Simulation summary

Task: estimate the r²SCAN result for BaTeO4 (P21/c) (at 300 K).
Answer: median group speed of heat-carrying modes in the direction of best heat conduction 1.5 km/s and τ_median of heat carriers along the axis of largest κ 6.2 ps

Q: What does r²SCAN give for Al2Ge2Sr3 (Immm)?
A: The Sr root mean square displacement (1D RMSD) at 298 K is 0.102 Å, the Al root mean square displacement (1D RMSD) at 298 K is 0.100 Å and the Ge root mean square displacement (1D RMSD) at 298 K is 0.099 Å.

Q: What does r²SCAN+SOC give for electrons in Sc2O2S (P-3m1)?
A: The Seebeck coefficient S at T = 300 K and doping concentration 1e+18 cm⁻³ is -530 μV/K, the Seebeck coefficient S at T = 300 K and doping concentration 1e+19 cm⁻³ is -333 μV/K, the Seebeck coefficient S at T = 300 K and doping concentration 1e+20 cm⁻³ is -152 μV/K and the Seebeck coefficient S at T = 300 K and doping concentration 1e+21 cm⁻³ is -41 μV/K.

Task: estimate the r²SCAN+SOC result for Ba2S6ScTa (P2_1/c) (remark: The undoped crystal's own electrons and holes change the coefficient by 10 μV/K or more up to 10¹⁹ per cm³ at 900 K, and the second set's often at heavier doping and lower temperature too. Those values, of which some even have their sign reversed, hang on the gap, and on giving electrons and holes the same relaxation time. r2SCAN usually makes a gap too narrow. HSE06 gives these bands a gap of 1.47 eV).
Answer: intrinsic Seebeck coefficient at 600 K -608 μV/K and intrinsic Seebeck coefficient at 900 K -443 μV/K